H–Si(110) (one Si–H bond per top-layer atom), C atom (in C5H3F6O2; bonded to 3 F and C; one of 2 alike) of reacted hexafluoroacetylacetone (enol) (turned into C5H3F6O2 (with H from the slab, on Si)), surface coverage 0.80 nm⁻² | PBEsol ΔSCF on r2SCAN+rVV10 geometries (remark: its lab check passed, but had no case like this; other products may be lower) | C 1s core-level binding energy (CLBE, from the surface's pre-adsorption vacuum level, aligned to one measured peak) 296.77 eV
H-precovered InN(0001), reaction GeH4(g) + H* → GeH3* + H2(g) (exchange with a surface group; the molecule's H atom bonds to the surface group's H atom, and the rest of the molecule stays on the surface) at a surface In atom, H coverage of 3/4 monolayer, surface supercell of 1.30 nm² | transition-state theory on HSE06-D3(BJ)//r2SCAN+rVV10 (remark: not checked against measurements) | log10 of the number of barrier crossings per second per free site from the gas at 1 Torr, 400 °C 1.7 | log10 of the number of barrier crossings per second per free site from the gas at 1 Torr, 550 °C 2.0 | log10 of the number of barrier crossings per second per free site from the gas at 1 Torr, 700 °C 2.3 | log10 of the rate coefficient in s⁻¹ for crossing the barrier out of the adsorbed state at 400 °C 5.8 | log10 of the rate coefficient in s⁻¹ for crossing the barrier out of the adsorbed state at 550 °C 6.9 | log10 of the rate coefficient in s⁻¹ for crossing the barrier out of the adsorbed state at 700 °C 7.6
aminated monoclinic HfO₂(001) (bridging NH₂: 3.8 nm⁻², bridging OH: 3.8 nm⁻²), Hf atom (bonded to 4 N, and to O and N of the surface) of intact adsorbed Hf(NMe2)4, surface coverage 0.95 nm⁻² | PBEsol ΔSCF on r2SCAN+rVV10 geometries (remark: not checked against measurements; the surface is metastable, as it has a lower form; at best metastable, as a reacted form is lower; less sure for a transition metal in a compound) | Hf 4f7/2 BE shift vs. Hf coordinated by 4 N in a free TDMAH molecule -0.35 eV
gaseous LuI, name: lutetium monoiodide | binary-encounter-Bethe (BEB) theory on G0W0 levels//ωB97X-D3(BJ) (remark: not checked against measurements) | rate coefficient for ionization by electron impact (Maxwell–Boltzmann distribution, k_BT_e = 2 eV) 1.6e-15 m³/s | rate coefficient for ionization by electron impact (Maxwell–Boltzmann distribution, k_BT_e = 3 eV) 8e-15 m³/s | rate coefficient for ionization by electron impact (Maxwell–Boltzmann distribution, k_BT_e = 5 eV) 3.4e-14 m³/s | rate coefficient for ionization by electron impact (Maxwell–Boltzmann distribution, k_BT_e = 10 eV) 1.2e-13 m³/s
gas-phase dissociative electron attachment e⁻ + Ge(OH)(iPr-amd) → Ge(OH)⁻ + iPr-amd, iPr-amd: N,N'-diisopropylacetamidinato | r2SCAN-D4//ωB97X-D3(BJ) (remark: not checked against measurements) | thermochemical threshold at 0 K 2.86 eV
V_Ga decorated with H near the a-HfO₂/a-InGaZnO₄ interface, at a depth of 1.0 Å in amorphous InGaZnO₄ from interface 1 | HSE06 (remark: one site in one model) | M_tot (spin) for charge state -1 1 μB | shortest interatomic distance from the H atom to a bonded neighbour, O, charge state -1 0.990 angstrom | net atomic charge on the H atom from IAO population analysis, charge state -1 0.37 e | largest Hirshfeld-projected spin on any one atom, an O atom, charge state -1 0.80 μB
equilibrium in water between reactants [Sb(OH)₆]⁻ + C₂H₄O₂ and products [Sb(C₂H₃O₂)(OH)₅]⁻ + H₂O, ligand, in any protonation state: acetate | r2SCAN-D4/SMD//B3LYP-D4 with no outer waters (remark: not checked against measurements, and ωB97M-V/SMD's mean absolute error on binding constants is 9.3 log units) | log K at 25 °C 1.0
reaction HI* → H* + I* on Ru(0001) precovered with 3.1 Me-amd per nm², 1.59 nm² cell, Me-amd: N,N'-dimethylacetamidinate | optB88-vdW//rev-vdW-DF2 (remark: the same calculation in rev-vdW-DF2 missed its lab check on clean surfaces' barriers; the clean surface's value is doubtful; the saddle is mainly another motion than the bond's breaking; it binds differently on the clean surface; the clean surface's cell may differ in width) | ΔETS relative to the clean surface (gas-phase reference for both) 0.81 eV
B1-phase AlN with Li occupying 4.17% and Hf occupying 8.33% of cation sites, zero external stress, random alloy modelled by one Al₄₂Hf₄Li₂N₄₈ SQS | PBEsol (remark: not checked against measurements) | lattice parameter a 4.112 angstrom
hafnon (HfSiO₄), complex formed by N incorporated on the O sublattice and N incorporated on the O sublattice (N_O–N_O), charge +1, spin 1/2, about C1 symmetry, nucleus: Si with 3 O at 1.62 Å and 1 N at 1.76 Å, 2.56 Å from the atom with the most spin | HSE06 (remark: a lower, rearranged state exists; the isotropic part lacks core polarization) | ²⁹Si isotropic hf coupling (Axx + Ayy + Azz)/3 -62.3 MHz | A_dip(²⁹Si) (A∥ = A_iso + 2A_dip) -6.65 MHz
orthorhombic (Pca2_1) HfO₂(001) ferroelectric capacitor with W(110) electrodes at zero bias, 8 cation planes thick, bcc W strained to fit the film, abrupt single-domain model, polarization counted from cubic fluorite, with 1/2 O removed for each outermost cation at its top interface | LDA on r2SCAN+rVV10 geometries (remark: not checked against measurements) | ΦBn(P↑) − ΦBn(P↓), averaged over both interfaces -0.46 eV | energy difference between the two polarisation directions (upward minus downward) 0.19 J/m2
an O vacancy near the interface of GeO2 on Ge(001) (model 2), 1.5 Å into the Ge from interface 1, total charge 0, reaction: Ge-Ge + H2 → Ge-H + H-Ge | r2SCAN+rVV10 + transition-state theory with a kT/h prefactor (remark: one path at one site in one model; the products have a lower arrangement; not checked against measurements) | decadic logarithm of the ZPVE-corrected rate constant of the reverse reaction in s⁻¹ at 125 °C -2.2 | decadic logarithm of the ZPVE-corrected rate constant of the reverse reaction in s⁻¹ at 400 °C 4.2